First-principles data

M-YTaO4, at 3 GPa by PBEsol -> lowest q = 0 optical phonon frequency ν_opt (minus sign if imaginary) 118.6 cm-1
BiSbAlS4Br [Cm], -2.4% biaxial strain in the (001) plane, other dimensions held by rVV10 -> lowest q = 0 optical phonon frequency ν_opt (minus sign if imaginary) 55.99 cm-1